| compound | space group | case | theory | remark | result |
|---|---|---|---|---|---|
| Cr3N | P6322 | (0001) plane strained biaxially by -1.5% | r²SCAN | - | average DOS within approximately ±0.2 eV of the Fermi level 0.870 states/eV per atom; strain energy Es 6.921 meV per atom; direction-averaged in-plane stress σip (positive for tension) -7.827 GPa |
| Ca3Mg3Zn2 | P-62m | - | r²SCAN | - | average DOS within approximately ±0.2 eV of the Fermi level 0.660 states/eV per atom |
| Hf2Ti2N3 | Imm2 | - | OFR2 | doubtful: the average over energy may be far from the value at the Fermi level itself, and can even change the other way | average DOS within approximately ±0.2 eV of the Fermi level 0.420 states/eV per atom |
| NiCu2 | P-62m | - | HSE06 | - | average DOS within approximately ±0.2 eV of the Fermi level 0.314 states/eV per atom |
| In4GeS3 | I4/mmm | -1% uniaxial strain along [100] | r²SCAN+rVV10 | - | average DOS within approximately ±0.2 eV of the Fermi level 0.249 states/eV per atom |
| Au3Cu5 | Cmmm | pressurized to 12 GPa | HSE06 | - | average DOS within approximately ±0.2 eV of the Fermi level 0.215 states/eV per atom |
| LiS8 | P-1 | pressurized to 1.5 GPa | rVV10 | - | average DOS within approximately ±0.2 eV of the Fermi level 0.264 states/eV per atom |
| ZrTiNi2Ge4 | P4mm | pressurized to 15 GPa | LDA | - | average DOS within approximately ±0.2 eV of the Fermi level 0.624 states/eV per atom |
| LaYGa2 | P4/mmm | - | rMS-RPBEl | - | average DOS within approximately ±0.2 eV of the Fermi level 0.531 states/eV per atom; mean magnitude of the group velocity on the Fermi surface 4.271 10⁵ m/s |
| rock-salt gallium telluride | - | (001) plane strained biaxially by +0.75% | optPBE-vdW | - | average DOS within approximately ±0.2 eV of the Fermi level 0.465 states/eV per atom; mean magnitude of the group velocity on the Fermi surface 9.912 10⁵ m/s; strain energy Es 0.486 meV per atom; direction-averaged in-plane stress σip (positive for tension) 0.543 GPa |
| LaAg2Al | Fm-3m | - | HSE06 | - | average DOS within approximately ±0.2 eV of the Fermi level 0.341 states/eV per atom; mean magnitude of the group velocity on the Fermi surface 6.526 10⁵ m/s |
| LaZn5P | P4/mmm | - | BEEF-vdW | - | average DOS within approximately ±0.2 eV of the Fermi level 0.599 states/eV per atom |